When the reaction Al(CH3CH(CH2)CH3)3Cl* → Al(CH3CH(CH2)CH3)2Cl* + CH3CH(CH2)CH3* on Al/Ir-terminated IrAl(110) is calculated with harmonic transition-state theory on r2SCAN+rVV10//rev-vdW-DF2 (remark: the same calculation in rev-vdW-DF2 missed its lab check on barriers; an adsorbate has partly split; the path may not begin at the reactant's pose; DFT didn't follow the whole path), the log10 of the backward rate constant in s⁻¹ (300 °C, per site at unit coverages) is -2.1. When SiI$_{4}$(a) → SiI$_{3}$(a) + I(a) on the Si-terminated (112) face of the tetragonal polymorph of MoSi$_{2}$ is calculated with harmonic transition-state theory on RPBE//rev-vdW-DF2 (remark: the saddle is mainly another motion than the bond's breaking), the log10 of the backward rate constant in s⁻¹ (300 °C, per site at unit coverages) is 2.0 and the log10 of the reaction probability per collision from the gas (300 °C) is -3.4.